First-principles data

| compound | symmetry | method | result |
|---|---|---|---|
| La2LuYO6 | Pm | HSE03 | computed band-gap energy 5.23 eV |
| InAg3O2 | R-3m | r2SCAN+D3(BJ)-ATM | enthalpy of formation -0.23 eV per atom |